compound & space group & case & method & remark & formation energy E_f [eV] \\
\hline
In2Al5As4Sb3 & Cm & neutral antisite arsenic on the aluminum sublattice (site 4 of 5), supercell size: 42 atoms, reference: pure elements & rMS-RPBEl & doubtful: it includes the strain energy of another functional's geometry & 1.94 \\
ordered Cd0.75Zn0.25Se & Amm2 & neutral selenium vacancy (next to 2 Cd and 2 Zn), supercell size: 32 atoms, reference: pure elements & LDA & - & 3.02 \\